Simulation summary

HSE predicts that Sn on Hf's site next to interstitial F in monoclinic HfO2 (P21/c) (remark: Sn_Hf–F_i can rearrange into a lower defect) has a metastable (-/2-) level relative to the valence band maximum of 4.80 eV, a metastable (-/2-) level's depth below the conduction band minimum of 0.88 eV, a metastable (2-/3-) level relative to the valence band maximum of 4.21 eV and a metastable (2-/3-) level's depth below the conduction band minimum of 1.48 eV.